- 4H-SiC, Ru_i, in the lowest form on its migration path: HSE06 (remark: a rival form or path lies close; not checked against measurements) V_rel (q = 0) 18.6 Å3
- monoclinic HfO2 (space group P21/c), Fe on Hf's site, in its lowest form at each charge: r2SCAN (remark: the spin is unsure; not checked against measurements) V_rel (q = 0) -2.9 Å3